DFT results

hexagonal RuSc₆Se₂ [P6̄2m, No. 189] / r²SCAN+rVV10 / density of states N(E) averaged over approximately EF ± 0.4 eV: 0.896 states/eV per atom
Ca2RhN2 [I4/mmm], neutral Ca-on-Rh antisite, 25-atom cell / HISS (remark: doubtful: the cells may be in different spin or electronic states, so their differences needn't come from the stated change) / density of states N(E) averaged over approximately EF ± 0.4 eV: 0.314 states/eV per atom
hexagonal GeNiTa [P6̄2m, No. 189], neutral Ta on the Ni site, 27-atom supercell / HSE06 / density of states N(E) averaged over approximately EF ± 0.4 eV: 0.391 states/eV per atom
orthorhombic Al₄CoIrRh [Amm2, No. 38] / HSE12s / density of states N(E) averaged over approximately EF ± 0.4 eV: 0.309 states/eV per atom
cubic P₃Ti₄ [I4̄3d, No. 220], neutral P on the Ti site, 28-atom supercell / v2-sregTM / density of states N(E) averaged over approximately EF ± 0.4 eV: 0.598 states/eV per atom
rhombohedral V₉W₄ [R3̄m, No. 166], neutral vacancy on the W sublattice (15-fold site), 52-atom supercell / HISS / density of states N(E) averaged over approximately EF ± 0.4 eV: 0.476 states/eV per atom
trigonal AlCNNb [P3m1, No. 156], neutral vacancy on the Al sublattice, 36-atom supercell / HSE06 / density of states N(E) averaged over approximately EF ± 0.4 eV: 0.222 states/eV per atom
trigonal Co₅Cu₅Ru₂ [P3m1, No. 156] / r²SCAN / density of states N(E) averaged over approximately EF ± 0.4 eV: 0.689 states/eV per atom / spin polarization P close to the Fermi level: -20.10 % / maximum spin magnetic moment on a single atom: 1.924 Bohr magnetons
orthorhombic ordered TaMo₀.₅W₀.₅Ir₃Co₃ [Imm2, No. 44] / vdW-DF-cx (remark: doubtful: the result may owe much to the strain of another method's geometry) / density of states N(E) averaged over approximately EF ± 0.4 eV: 0.757 states/eV per atom
W5CrN6 [P3m1] / LDA / density of states N(E) averaged over approximately EF ± 0.4 eV: 0.641 states/eV per atom / spin polarization P close to the Fermi level: 5.13 % / maximum spin magnetic moment on a single atom: 1.645 Bohr magnetons
tetragonal ordered SrAg₂Sn₀.₅Ge₁.₅ [P4̄m2, No. 115] / PBEsol / density of states N(E) averaged over approximately EF ± 0.4 eV: 0.408 states/eV per atom
trigonal Au₃In₄Sb₂ [P3m1, No. 156], neutral interstitial In, 36-atom supercell / r²SCAN+D4 / density of states N(E) averaged over approximately EF ± 0.4 eV: 0.315 states/eV per atom
trigonal Al₂C₄Mo₃Nb₃ [P3m1, No. 156], neutral vacancy on the Nb sublattice (site 1 of 3), 48-atom supercell / HSE06 (remark: doubtful: the cells may differ in a second way, such as a distortion that only some of them made, so their differences needn't come from the stated change) / density of states N(E) averaged over approximately EF ± 0.4 eV: 0.349 states/eV per atom
tetragonal Al₅RhZr [P4/mmm, No. 123], neutral Rh on the Zr site, 28-atom supercell / HSE06 / density of states N(E) averaged over approximately EF ± 0.4 eV: 0.237 states/eV per atom
cubic In₃Se₄ [Fd3̄m, No. 227] / r²SCAN / density of states N(E) averaged over approximately EF ± 0.4 eV: 0.322 states/eV per atom
cubic BaLi₃O₁₂Ta₄ [Im3̄, No. 204], neutral vacancy on the O sublattice, 40-atom supercell / r²SCAN / density of states N(E) averaged over approximately EF ± 0.4 eV: 0.164 states/eV per atom
rhombohedral Co₁₇Y₂, neutral vacancy on the Co sublattice (10-fold site), 38-atom supercell / PBEsol / density of states N(E) averaged over approximately EF ± 0.4 eV: 1.134 states/eV per atom / spin polarization P close to the Fermi level: -62.93 % / net μ_spin per cell: 48.75 Bohr magnetons / maximum spin magnetic moment on a single atom: 1.705 Bohr magnetons
monoclinic Al₃La₂Zn₂ [P2₁/m, No. 11], neutral vacancy on the Zn sublattice, 28-atom supercell / OFR2 / density of states N(E) averaged over approximately EF ± 0.4 eV: 0.679 states/eV per atom
tetragonal MgTi₂Zr₃ [P4/mmm, No. 123], neutral vacancy on the Mg sublattice, 24-atom supercell / HSE06 / density of states N(E) averaged over approximately EF ± 0.4 eV: 0.879 states/eV per atom
cubic Co₄NbW [F4̄3m, No. 216] / PBEsol / density of states N(E) averaged over approximately EF ± 0.4 eV: 1.577 states/eV per atom / spin polarization P close to the Fermi level: -5.26 % / maximum spin magnetic moment on a single atom: 0.218 Bohr magnetons
rhombohedral Ag₃Al₄ [R3, No. 146] / HSE06 / density of states N(E) averaged over approximately EF ± 0.4 eV: 0.280 states/eV per atom
NbMo2RuN4 [P3m1], neutral Ru-on-Mo antisite (site 2 of 2), 32-atom cell / revTPSS / density of states N(E) averaged over approximately EF ± 0.4 eV: 0.520 states/eV per atom
tetragonal RuSn₂ [I4/mcm, No. 140], In incorporated on the Ru sublattice, 1 in every 8 substituted / LAK / density of states N(E) averaged over approximately EF ± 0.4 eV: 0.423 states/eV per atom
rhombohedral Ag₆Al [R3̄, No. 148], neutral Ag on the Al site, 28-atom supercell / PBEsol / density of states N(E) averaged over approximately EF ± 0.4 eV: 0.276 states/eV per atom
NbMoSn4 [I4/mcm], Al substituting for Sn, 12.5% Al / PBEsol / density of states N(E) averaged over approximately EF ± 0.4 eV: 0.605 states/eV per atom
cubic BiHf₆Pt [Pm3̄, No. 200], Zn incorporated on the Pt sublattice, 1 in every 4 substituted / r²SCAN / density of states N(E) averaged over approximately EF ± 0.4 eV: 0.725 states/eV per atom
trigonal IrMg₆Pd₂ [P3̄m1, No. 164] / SCAN / density of states N(E) averaged over approximately EF ± 0.4 eV: 0.327 states/eV per atom
tetragonal BiInPt₅ [P4/mmm, No. 123], Sn incorporated on the Bi sublattice, 1 in every 4 substituted / AM05 / density of states N(E) averaged over approximately EF ± 0.4 eV: 0.402 states/eV per atom
triclinic Ni₁₃V₂ [P1̄, No. 2] / PBEsol / density of states N(E) averaged over approximately EF ± 0.4 eV: 1.317 states/eV per atom / VRH shear modulus G: 102.4 GPa / Young's modulus (Voigt–Reuss–Hill average): 268.8 GPa / νH: 0.312 / isotropic aggregate VP: 6.430 km/s / transverse sound velocity vt of the polycrystalline aggregate: 3.360 km/s
trigonal Hf₆N₈NbZr [P3m1, No. 156] / r²SCAN+rVV10 / density of states N(E) averaged over approximately EF ± 0.4 eV: 0.246 states/eV per atom
tetragonal AgBa₂Sn₄Zn₃ [P4̄m2, No. 115], neutral interstitial Ba, 30-atom supercell / PBEsol / density of states N(E) averaged over approximately EF ± 0.4 eV: 0.346 states/eV per atom
trigonal Al₃Cu [P3̄m1, No. 164], In incorporated on the Al sublattice (site 5 of 7), 2.08% In-doped / r²SCAN / density of states N(E) averaged over approximately EF ± 0.4 eV: 0.342 states/eV per atom